Simulation summary

Calculations on Mg9CaO10 [Cmmm, no. 65] with DFT (r2SCAN) yield a crystal density of 3.54 g cm⁻³, an energy relative to competing phases of 65 meV per atom and an E_coh of 5.23 eV atom⁻¹.
Calculations on MoSi2-type Ti2Pd [I4/mmm] with DFT (r2SCAN) yield a crystal density of 7.03 g cm⁻³, an E_coh of 4.94 eV atom⁻¹ and a density of states at the Fermi level of 0.58 per eV per atom.
Calculations on Bi4Te3Se3 [R-3m, no. 166] with r2SCAN+rVV10 yield a crystal density of 7.53 g cm⁻³, an energy relative to competing phases of 1 meV per atom and an E_coh of 2.95 eV atom⁻¹.
Calculations on TaNF [C2/m, no. 12] with DFT (r2SCAN) yield a crystal density of 8.70 g cm⁻³.